Simulation summary

Q: What does PBEsol ΔSCF on r2SCAN+rVV10 geometries give for an F atom (in F3W; bonded to W) of the adsorbed product of the step WF4* → WF3* + F* (earlier: WF6 dissociates at its bond to F, then the fragment gives F to the face) on clean (110) surface of molybdenum (at a coverage of 0.89/nm²) (remark: its lab check passed, but had no case like this; the product may have lower forms)?
A: The fluorine 1s electron binding energy below the Fermi level after calibration against a single experimental peak is 683.52 eV.

Q: What does optB88-vdW//r2SCAN+rVV10 give for the reaction [C4H9O3P]H* + MoCl5 → [C4H9O3P]MoCl4* + HCl at a full inhibitor layer of butylphosphonic acid (bound by BuPO3H2 + OH* → PC4H10O3* + H2O; 3.4 per nm²), less one molecule per cell, on a-TiO2 slab with 4.1 surface OH per nm² (1.46 nm² supercell) (remark: not checked against measurements; one patch of a glass that a learned potential made; the reference layer relaxed to a lower form)?
A: The reaction energy including product desorption, relative to the separated reactants is -0.39 eV.

Q: What does r2SCAN give for antipolar orthorhombic ZrO2 (space group Pbca) in which cerium substitutes for 6.25% of the cations by filling consecutive cation layers one at a time (layers normal to b of the polar phase) (supercell of Zr30Ce2O64, σij = 0 for all components) (remark: not checked against measurements)?
A: The energy above the polar orthorhombic phase (Pca2_1) is -7.1 meV per formula unit.

Task: estimate the HSE06 on r2SCAN+rVV10 geometries result for tetragonal P42/nmc ZrO2 with Sm substituting 6.25% of the cation sites and charge-compensating vacancies on 1.56% of the O sites (unstressed, disorder represented by a single Zr30Sm2O63 quasirandom cell) (remark: the same calculation in r2SCAN+rVV10 missed its lab check).
Answer: energy above the polar orthorhombic phase (Pca2_1) 4.5 meV per formula unit

Q: What does rev-vdW-DF2 give for the band of the O-H stretch of hydrogen-bonded OH bonded to Si (the lower in wavenumber of 2 such; one mode per cell) at the reacting site after the step O-H* + SiPh(OMe)3 → O-SiPh(OMe)2* + MeOH on hydroxylated α-cristobalite SiO2(101) (single silanols, 4.9 OH/nm²) (cell area 1.6 nm²) (remark: the product may have lower forms)?
A: The average length of the stretching bonds is 0.996 Å.

Q: What does optB88-vdW//rev-vdW-DF2 give for cyclo-[C(CH(CH3)2)CHCC(CH3)(O)CHCH] on Ru(10-15) (remark: the same calculation in rev-vdW-DF2 missed its lab check)?
A: The E_form (ref. CH4(g), H2O(g), H2(g)) is 6.91 eV.

Task: estimate the r2SCAN+rVV10//rev-vdW-DF2 result for the reaction CoH(tmeda)Cl* → Co(tmeda)Cl* + H* on Al/Co-terminated CoAl(110) (tmeda: tetramethylethylenediamine) (remark: this method puts whole depositions too far uphill; the energy of spin polarization is rev-vdW-DF2's; the program warned about an electronic state; the slab's lower magnetic state isn't used).
Answer: ΔEr (each adsorbed species calculated separately) -0.06 eV

Q: What does harmonic transition-state theory on RPBE//rev-vdW-DF2 give for the reaction Al(N(CH3)2)(EtCp)* → Al(N(CH3)2)* + (EtCp)* on Al/Ni-terminated NiAl(110) (remark: no saddle, as the path falls straight to the products)?
A: The log10 kf(200 °C) in s⁻¹ is 0.2, the log10 kf(300 °C) in s⁻¹ is 2.5, the log10 kf(400 °C) in s⁻¹ is 4.1 and the 300 °C reverse rate constant per site at unit coverages, log10(k/s⁻¹) is 6.8.